We ran hybrid DFT (HSE06) on the (1 0 1) facet of La₂Sb in P4/nmm (8.2 Å thin film) (remark: doubtful: it includes the strain energy of another functional's geometry) and found that its surface energy σ is 0.94 J/m².
We ran vdW-DF3-opt1 on the (11-20) surface of MgB in R-3m (6.2 Å film) (remark: doubtful: it includes the strain energy of another functional's geometry) and found that its surface energy σ is 1.67 J/m².
When the (010) surface of LaNiAu2 in Cmcm (14.6 Å film) is calculated with hybrid DFT (HSE06) (remark: doubtful: it includes the strain energy of another functional's geometry), the surface energy σ is 1.08 J/m².
We ran rev-vdW-DF2 on the (1 0 1) facet of Ti₂VGe₂ in P4/mbm (6.2 Å thin film) (remark: doubtful: it includes the strain energy of another functional's geometry) and found that its surface energy σ is 2.18 J/m².